DFT (PBEsol) predicts that a (10-10)-oriented Zr6RuIn surface (R-3, #148) (4.7 Å film) has a D(E) averaged from about 0.2 eV below to about 0.2 eV above EF of 1.278 states/eV per atom. DFT (PBEsol) predicts that Hf2Zr2N3 (P-1, #2) has a D(E) averaged from about 0.4 eV below to about 0.4 eV above EF of 0.361 states/eV per atom.